Simulation summary

| Compound | Space group | System | Functional | Remark | Result |
|---|---|---|---|---|---|
| monoclinic CrVCl4 | C2/c, monoclinic | transition: Néel | r²SCAN+U+rVV10 fit to orders, Monte Carlo | - | Néel temperature from energy mapping 72 K |
| LiCoAlO4 | C2/c | - | r²SCAN+U | - | calculated density 4.12 g/cm^3; formation energy ΔE_cp relative to the most competing phases 37 meV atom⁻¹ |
| orthorhombic K2BaWO5 | Imm2, orthorhombic | - | HSE | - | theoretical minimum vertical gap between the valence and conduction bands 4.49 eV |
| orthorhombic K3TiCl2F4 | Pmna, orthorhombic | - | r²SCAN+U | - | V/N 20.1 Å^3/atom |
| tetragonal TaOs | P4/mmm, tetragonal | - | r²SCAN | - | bulk modulus B_0 303 GPa |
| rhombohedral LiMgH3 | R-3, rhombohedral | - | r²SCAN | - | formation energy per atom -0.33 eV/atom |
| hexagonal Tc3Ge | P6_3/mmc, hexagonal | - | r²SCAN | - | formation energy per atom 0.06 eV/atom |
| monoclinic Y2OsIr3B4 | C2, monoclinic | - | r²SCAN | - | calculated density 11.24 g/cm^3; formation energy ΔE_cp relative to the most competing phases 0 meV atom⁻¹; cohesive energy of the solid 7.03 eV/atom; density of states at the Fermi level 0.41 per eV per atom |
| monoclinic Li4SbS2Br3 | P2_1/m, monoclinic | - | r²SCAN+D4 | - | magnetization M 0.00 Bohr magnetons per atom |
| Ni4O5 | C2/m | - | PBE+U | the magnetic order is undecided | largest atomic magnetic moment 1.75 μ_B; J_s 0.00 T; Fermi-level spin polarization magnitude 100 %; energetic preference for ferromagnetism over the lowest-lying alternative ordering -15 meV per magnetic atom |
| tetragonal TlCaF3 | P4/nmm, tetragonal | - | HSE | - | formation energy per atom -3.13 eV/atom |
| orthorhombic SrNiPt4Sb3 | Cmcm, orthorhombic | - | r²SCAN | - | magnetization M 0.00 Bohr magnetons per atom |